Within r2SCAN, 119Sn Mössbauer spectroscopy of cubic La6Sn2CO (Fm-3m) is found to have a chemical isomer shift of tin relative to SnO2 or CaSnO3 of 1.77 mm/s and a Sn quadrupole splitting of 0.00 mm/s.

Within r2SCAN, rhombohedral Rb2AmTe3O12 (R-3m) is found to have an average electron effective mass of 5.80 m0.

Sc2ZrN2 (R-3m) was studied in r2SCAN, where its interband contribution to ε_2 at 3 eV equals 6.1 and its interband contribution to ε_2 at 5 eV equals 5.0.

Within r2SCAN, monoclinic Mg2PtZn6 (C2/m) is found to have a platinum 5d occupation number per atom of 9.4, an E_F-referenced center of mass of the occupied Pt 5d partial DOS of -3.56 eV, a zinc 3d occupation number per atom of 10 and an E_F-referenced center of mass of the occupied Zn 3d partial DOS of -7.73 eV.

Within r2SCAN+U, Sr2VMoO6 (Fmm2) is found to have a minimum vanadium–oxygen bond distance d_min of 1.88 angstrom, a minimum molybdenum–oxygen bond distance d_min of 1.90 angstrom and a minimum strontium–oxygen bond distance d_min of 2.68 angstrom.

rhombohedral SrIr (R-3m) was studied in r2SCAN+rVV10, where its iridium 5d occupation number per atom equals 8.2 and its E_F-referenced center of mass of the occupied Ir 5d partial DOS equals -2.85 eV.

Within r2SCAN, cubic SrCaAu6 (Pm-3) is found to have an unscreened free-electron (Drude) plasma energy of 5.47 eV, a ħω of the lowest plasmon of 10.24 eV, a −ε_1/ε_2 at 633 nm of 0.05, a solar absorptance at zero transmittance of 43 %, a T_vis of a 10 nm film of 39 % and a ⟨ε_2^inter⟩ (800–2500 nm) of 19.

tetragonal La2Pd3Al4Si (P-4m2) was studied in r2SCAN, where its Bader volume averaged over La sites equals 22.0 Å3, its Bader volume averaged over Pd sites equals 29.0 Å3, its Bader volume averaged over Al sites equals 9.9 Å3 and its Bader volume averaged over Si sites equals 25.5 Å3.